Task: estimate the optB88-vdW result for a neutral Se-on-S antisite (SeS) (next to 1 Mo and 2 Ta) in orthorhombic TaMoS$_2$Se$_2$ in Pmc2$_1$ (24-atom cell, from the pure elements) (remark: doubtful: it includes the strain energy of another functional's geometry).
Answer: energy of formation 0.82 eV

Task: estimate the r2SCAN result for a neutral In vacancy (site 4 of 6) in In3NP2 in Cm (36-atom cell, from the pure elements).
Answer: energy of formation 2.94 eV

Q: What does PET-OMat-S (machine-learned potential) give for a neutral Mn-on-Mo antisite (MnMo) in cubic MoMn$_2$Al in Fm-3m (32-atom cell, from the pure elements)?
A: The energy of formation is 0.19 eV.

Q: What does r2SCAN give for a neutral Zn-on-Mg antisite (site 1 of 2) in Mg4LaZn8 in C2/m (26-atom cell, from the pure elements)?
A: The energy of formation is 0.08 eV.

Task: estimate the vdW-DF2 result for a neutral Sn vacancy defect (VSn) (site 8 of 8) in monoclinic Sn$_4$SiGe$_3$ in Pm (32-atom cell, from the pure elements) (remark: doubtful: it includes the strain energy of another functional's geometry).
Answer: energy of formation -1.54 eV

Q: What does r2SCAN give for a neutral In vacancy (site 4 of 5) in In5GaP3As3 in Cm (36-atom cell, from the pure elements) (remark: doubtful)?
A: The energy of formation is 4.46 eV.

Q: What does LDA give for a neutral Cr vacancy defect ($\mathrm{Va_{Cr}}$) (site 1 of 3) in trigonal Ta$_3$VCr$_7$Al in P3m1 (36-atom cell, from the pure elements) (remark: doubtful: it includes the strain energy of another functional's geometry)?
A: The energy of formation is 3.11 eV.

Q: What does r2SCAN give for a neutral O vacancy in Ba2LuBiO6 in Fm-3m (30-atom cell, from the pure elements)?
A: The energy of formation is 2.69 eV.